W2Nb2GeSi7 [P4mm]; HSE06; mean density of states in a window of roughly ±0.4 eV centred on EF 0.200 states/eV per atom
Al2Sn2SeS3 [Fmm2]; HSE06; mean density of states in a window of roughly ±0.4 eV centred on EF 0.255 states/eV per atom; frequency of the highest optical mode at Γ in the computed cell 477.2 cm-1; ΔE_mix vs. I4/mcm AlSnS2 and I4/mcm AlSnSe2 -0.140 meV/atom
monoclinic Ge4S7Te [Pm]; LDA; mean density of states in a window of roughly ±0.4 eV centred on EF 0.187 states/eV per atom
PtAu [P4/mmm], 3 + 3 superlattice; HSEsol; mean density of states in a window of roughly ±0.4 eV centred on EF 0.652 states/eV per atom
Ta7NbMo4 [I4/mmm]; HSE03; mean density of states in a window of roughly ±0.4 eV centred on EF 0.816 states/eV per atom; ΔE_mix vs. P4/mmm Ta2Mo and P4/mmm Nb2Mo 4.809 meV/atom
monoclinic Al3InN2PAs [Cm]; HSE06; mean density of states in a window of roughly ±0.4 eV centred on EF 0.076 states/eV per atom; ΔE_mix vs. Cm In4N2PAs and Cm Al4N2PAs 92.52 meV/atom
tetragonal CoNi2Cu [P4/mmm]; LDA; mean density of states in a window of roughly ±0.4 eV centred on EF 1.085 states/eV per atom; DOS spin polarization near EF -50.10 %; highest spin magnetic moment among all atomic sites 1.606 μB
trigonal TaMoN2 [P321]; HSEsol+SOC; mean density of states in a window of roughly ±0.4 eV centred on EF 0.351 states/eV per atom